formula, symmetry, case, theory, remark, result
cubic Mg2GeO4, Fd-3m, "H_O center, 1-in-32 replacement", r2SCAN, -, net spin moment of the cell 1 μB; largest spin moment on one atom 0.166 μB
PtSSe, -, 2D sheet, HSE06, doubtful, ionization energy 7.0 eV
(11-20)-oriented hexagonal IrCo surface, P-6m2, t_film = 5.3 Å, PBEsol, -, net magnetic moment 1.1 μB/atom
ε-FeSi-type NiSi, -, "Ga_Si center, with 6.25% gallium", optB88-vdW, -, density of states within about 0.4 eV of the Fermi level 0.338 states/eV per atom
MgCd6HgTe8, Pm, -, PBEsol, -, calculated widest gap near the Fermi level 0.510 eV; calculated gap between filled and empty levels 0.510 eV
triclinic AuAsS4, P-1, "V_S⁰ center (site 2 of 4), supercell of 36 atoms", DD-PBE0, -, calculated widest gap near the Fermi level 1.898 eV; calculated gap between filled and empty levels 1.898 eV
(001)-oriented cubic Ti3Zn2N surface, P4132, t_film = 10.1 Å, vdW-DF3-opt2, doubtful: it includes the strain energy of another functional's geometry, surface energy 2.4 J/m2
tetragonal Ba2SeTe, P4/mmm, "V_Ba⁰ center (next to 4 Se and 2 Te), supercell of 32 atoms", LDA, "doubtful: the moment doesn't fit the electron count, so bands are partly filled on this k-mesh", net spin moment of the cell 1.764 μB; largest spin moment on one atom 0.252 μB
Ca3ScAu4, P4/mmm, -, r2SCAN, -, density of states within about 0.4 eV of the Fermi level 0.610 states/eV per atom
zinc blende InP, -, "Ir_In center, 1-in-16 replacement", revTPSS, "doubtful: the moment doesn't fit the electron count, so bands are partly filled on this k-mesh", net spin moment of the cell 0.667 μB; largest spin moment on one atom 0.233 μB
cubic NaAg3HfS4, P-43m, "Hg_Na center, 1-in-4 replacement", MACE-MPA-0+D3(BJ) (machine-learned potential), -, substitution energy 2.7 eV
triclinic PtPd2Ge4, P-1, -, rMS-RPBEl, -, calculated band gap 0.0 eV
monoclinic Sb2SeTe2, C2/m, "2D sheet, 1 layer thick", r2SCAN+D3(BJ), -, mean electron effective mass 0.12 m_e
rhombohedral Zr3Ir4, R-3, "Pd_Ir center (14-fold site), 1-in-16 replacement", r2SCAN+rVV10, doubtful: it includes the strain energy of another functional's geometry, substitution energy -0.3 eV
(100)-oriented tetragonal Nb3Si2 surface, P4/mbm, t_film = 10.1 Å, r2SCAN, -, density of states within about 0.2 eV of the Fermi level 0.641 states/eV per atom
tetragonal MgY2ScC, P4/mmm, "V_Mg⁰ center, supercell of 40 atoms", HSE06, -, density of states within about 0.4 eV of the Fermi level 0.535 states/eV per atom
triclinic Cd5Zn2STe6, P1, "Bi_Te center (site 6 of 6), 1-in-12 replacement", HSE06, -, calculated widest gap near the Fermi level 0.842 eV; calculated gap between filled and empty levels 0.000 eV; largest spin moment on one atom 0.264 μB
PtPd4Cu4, I4/mmm, -, r2SCAN, -, density of states within about 0.2 eV of the Fermi level 0.683 states/eV per atom
monoclinic Ti3Pt4Si4, C2/m, "Ga_Si center (next to 6 Pt and 3 Ti), 1-in-12 replacement", r2SCAN, -, density of states within about 0.4 eV of the Fermi level 0.483 states/eV per atom
TiMoC, I41md, "(110) surface, 7.5 Å film", PBEsol, -, calculated band gap 0.0 eV
TaW3S5Se3, Pm, "neutral S vacancy (site 5 of 5), 24-atom cell", HSE06+D3(BJ), "doubtful: the average over energy may be far from the value at the Fermi level itself, and can even change the other way", density of states within about 0.4 eV of the Fermi level 0.074 states/eV per atom
monoclinic BaTeSe2, C2/c, "V_Se⁰ center, 32-atom host supercell, chemical potentials taken from the elemental phases", rev-vdW-DF2, -, formation energy 0.9 eV
monoclinic AlAsSe3, C2/m, "V_Se⁰ center (next to 2 As), 30-atom host supercell, chemical potentials taken from the elemental phases", rVV10, -, formation energy 1.3 eV
triclinic Pt4Pd5In4, P-1, -, optB88-vdW, -, density of states within about 0.4 eV of the Fermi level 0.431 states/eV per atom